DFT results

Formula, Space group, Functional, Calculated energy gap [eV]
PtAg2Zn3, P4/mmm, DFT-HSE06, 0.00